Ta5Mo [Cmmm]
functional: PBEsol
lowest optical phonon at the zone centre (negative if imaginary): 93.83 cm⁻¹
electron-phonon coupling constant λ: 0.759
electrons' mean free path at 300 K: 4.319 nm

NPtTa3 [Pmmm, orthorhombic]
functional: MS-PBEl
remark: doubtful: it includes the strain energy of another functional's geometry
formation energy: -0.58 eV/atom

Sr3Ga3Ge2SbO14 [P321]
functional: PBEsol
remark: doubtful
hole mass (harmonic mean over directions): 4.778 m_e

wurtzite InP [P63mc]
functional: LDA
energy relative to the zinc blende structure: 5.58 meV/atom

Li2Pt3 [P-3m1, trigonal]
functional: PBEsol
volume: 13.8 Å³/atom

KNaNb2O6 (NKN) [R3m, rhombohedral]
functional: PBEsol
remark: doubtful
hole mass (harmonic mean over directions): 1.592 m_e

Nb3MoRu2 [Cmmm], -0.75% biaxial strain in the (001) plane
functional: PBEsol
remark: without LO-TO splitting
highest zone-center phonon: 261 cm-1

AsAuCa2 [R3m, rhombohedral], on the lattice of Ba2AuAs
functional: PBEsol
remark: without LO-TO splitting
highest zone-center phonon: 185 cm-1

TiW6 [R-3m]
functional: HSE06
volume: 15.8 Å³/atom

LuAl2GaN4 [Pmm2]
functional: PBEsol
static dielectric constant: 10.2

CaAl2Se4 [I-4]
functional: PBEsol
shear modulus (Hill average): 15.55 GPa
Young's modulus (Hill average): 39.55 GPa
elastic constant C11: 74.74 GPa
elastic constant C12: 17.03 GPa
elastic constant C13: 20.92 GPa

In3Ga2P2Sb3 [C2], +1.6% biaxial strain in the (010) plane
functional: evGW@r²SCAN
computed smallest direct gap: 0.730 eV

PdAlSb [F-43m], on the lattice of NiAlSb
functional: HSE06
lowest optical phonon at the zone centre (negative if imaginary): 227.1 cm⁻¹

GeIrNb [P-6m2, hexagonal]
functional: optB88-vdW
formation energy: -0.43 eV/atom

Bi3SbTe6 [Cm, monoclinic]
functional: r²SCAN+D3(BJ)
formation energy: -0.23 eV/atom

TaV2W3C3 [P3m1]
functional: WC
remark: doubtful: it includes the strain energy of another functional's geometry
formation energy: -0.34 eV/atom